DFT results

crystal, symmetry, case, theory, remark, result
RhPd2Cu5, Fmmm, "Pt_Rh center, 1/4 substitution", r²SCAN, -, density of states within about 0.4 eV of the Fermi energy 0.809 states/eV per atom
Au5Ag2Cu, C2/m, -, HISS, -, density of states within about 0.4 eV of the Fermi energy 0.232 states/eV per atom
MnNiS4, Imma, "N_S center (next to 2 Mn and 1 Ni), 6.25% N doping", r²SCAN, not the ground state, density of states within about 0.4 eV of the Fermi energy 0.273 states/eV per atom; DOS spin polarization near EF 1.63 %; M_tot per cell 10.71 μB; highest spin moment of any atom 3.012 μB
Sc4PdZnAl2, R-3m, "V_Zn⁰ center, supercell of 32 atoms", PBEsol, -, density of states within about 0.4 eV of the Fermi energy 0.754 states/eV per atom
Mn2Fe9Co, P-6m2, "Ru_Fe center (site 1 of 5), 11.1% Ru doping", PBEsol, not the ground state, density of states within about 0.4 eV of the Fermi energy 1.276 states/eV per atom; DOS spin polarization near EF 4.30 %; M_tot per cell 2.084 μB; highest spin moment of any atom 1.048 μB
Cu2CoTi3S8, R-3m, -, r²SCAN+rVV10, -, density of states within about 0.4 eV of the Fermi energy 0.350 states/eV per atom; DOS spin polarization near EF 43.80 %; highest spin moment of any atom 0.697 μB
WSn3S5Se3, Cm, -, HSE06, -, density of states within about 0.4 eV of the Fermi energy 0.326 states/eV per atom
ScCoIn5, P4/mmm, "V_In⁰ center (11-fold site), supercell of 28 atoms", PBEsol, -, density of states within about 0.4 eV of the Fermi energy 0.479 states/eV per atom